Calculations on a (0001) film of Ag (about 10 Å thick, with In for the outermost Ag) with DFT-PBE (remark: doubtful) yield a DOS near EF (about ±0.2 eV) of 0.379 states/eV per atom.
With DFT-PBEsol, we obtain for a slab model of the (010) surface of GaAl2P3 (parent-cubic {110} orientation, thickness of about 12 Å, with replacement of the outermost phosphorus by antimony) a mean nearest-neighbour (NN) spacing of 2.384 Å, a vertical height h between the lowest and highest atoms of 10.89 Å and a nearest-neighbour separation between a substitutional atom and the host film of 2.562 Å.